Computed values

amorphous In-Ga oxide (In:Ga = 2:1), O atom (neighbours In at 2.09 Å (which has 6 O), In at 2.12 Å (6 O), In at 2.16 Å (6 O)), defect-free, quenched sample 3, 1 eV broadening, energy scale calibrated to ZnO's measured peak; LAK with a full core hole on r²SCAN geometries (remark: not checked against measurements; a learned potential made the glass); O K-edge absorption cross section at the 1st of 2 peaks 1.15 Mb; O K-edge absorption cross section at the 2nd of 2 peaks 0.67 Mb